First-principles data

Within r2SCAN, the (001) surface of PbSc2Te4 (Pnma) is found to have a specific surface energy of 0.43 J m⁻².
The (10-1) facet of Zn3BeSi2O8 (C2, no. 5) was studied in r2SCAN, where its specific surface energy equals 1.06 J m⁻².
Within r2SCAN+rVV10, the (10-11) facet of Rb2Na2Sn2Sb2BrCl (P-3m1, no. 164) (remark: may be polar) is found to have a specific surface energy of 0.47 J m⁻².
Within r2SCAN+rVV10, the (110) facet of ordered Mg0.125Zn0.875Te (F-43m, no. 216) is found to have a specific surface energy of 0.44 J m⁻².
The (21-32) surface of Pb4Bi3 (P63/m) was studied in r2SCAN+rVV10, where its specific surface energy equals 0.47 J m⁻².
The (12-2) facet of Li6Pd5As (P2/m, no. 10) was studied in r2SCAN, where its specific surface energy equals 1.06 J m⁻².
The (010) surface of PF3 (Pnma) (another cut) was studied in r2SCAN+rVV10, where its specific surface energy equals 0.09 J m⁻².
Within r2SCAN, the (10-10) surface of SrMg2N2 (P63/mmc) (remark: may be polar) is found to have a specific surface energy of 1.91 J m⁻².
The (331) facet of pyrochlore gadolinium stannate was studied in r2SCAN (remark: may be polar), where its specific surface energy equals 1.55 J m⁻².
The (100) facet of Li3BeGeP3 (Cm, no. 8) was studied in r2SCAN, where its specific surface energy equals 0.54 J m⁻².
The (101) surface of Ag2InGaTe4 (I-4) was studied in r2SCAN+rVV10, where its specific surface energy equals 0.42 J m⁻².
Within r2SCAN, the (011) surface of BaLaGaO4 (P212121) is found to have a specific surface energy of 1.09 J m⁻².
The (10-17) facet of ordered PbAs0.25P0.75 (R-3, no. 148) was studied in r2SCAN+rVV10 (remark: may be polar), where its specific surface energy equals 0.52 J m⁻².
The (0001) facet of ordered Sb2Se2.5S0.5 (R3m, no. 160) was studied in r2SCAN+rVV10, where its specific surface energy equals 0.16 J m⁻².
The (210) surface of Sc2ReAl (Fm-3m) was studied in r2SCAN, where its specific surface energy equals 1.77 J m⁻².
Within r2SCAN+rVV10, the (001) facet of HgBeSe2 (I-42d, no. 122) is found to have a specific surface energy of 0.57 J m⁻².
The (0001) facet of 6H-barium ruthenate (P63/mmc, no. 194) was studied in r2SCAN, where its specific surface energy equals 1.29 J m⁻².
The (310) surface of Rh4Be3Al (Im-3m) was studied in r2SCAN, where its specific surface energy equals 2.49 J m⁻².
Within PBEsol, the (211) facet of Li7MgCu4Ge4 (P-43m, no. 215) is found to have a specific surface energy of 1.09 J m⁻².
The (010) facet of NdCrB4 (Cmmm, no. 65) was studied in r2SCAN, where its specific surface energy equals 2.40 J m⁻².
Within r2SCAN, the (111) facet of Pd2GeAs (Pmn21, no. 31) is found to have a specific surface energy of 0.84 J m⁻².
The (211) facet of Fe3Co4Ga (Im-3m, no. 229) was studied in r2SCAN, where its specific surface energy equals 2.78 J m⁻².
The (10-1) facet of ZrSn2Se4 (C2/m, no. 12) was studied in r2SCAN+rVV10, where its specific surface energy equals 0.17 J m⁻².
Within PBEsol, the (01-11) surface of Nb4CN3 (P3m1) is found to have a specific surface energy of 2.09 J m⁻².
The (111) facet of LuGa3 (Pm-3m, no. 221) was studied in PBEsol, where its specific surface energy equals 1.03 J m⁻².
Within r2SCAN+rVV10, the (10-11) facet of BaCdS2 (R-3m, no. 166) is found to have a specific surface energy of 0.59 J m⁻².
The (021) facet of InAlO3 (Pna21, no. 33) was studied in r2SCAN (remark: may be polar), where its specific surface energy equals 1.52 J m⁻².
Within r2SCAN, the (010) facet of KCuMgSiS4 (Pc, no. 7) is found to have a specific surface energy of 0.21 J m⁻².
The (110) facet of MgCdSn2P4 (I-4, no. 82) was studied in r2SCAN+rVV10, where its specific surface energy equals 0.87 J m⁻².
The (11-23) surface of ReI3 (R-3m) was studied in r2SCAN, where its specific surface energy equals 0.01 J m⁻².
The (10-11) facet of W2ReC3 (P63/mmc, no. 194) was studied in r2SCAN, where its specific surface energy equals 3.58 J m⁻².
The (121) facet of CdSbAs (I212121, no. 24) was studied in r2SCAN+rVV10, where its specific surface energy equals 0.60 J m⁻².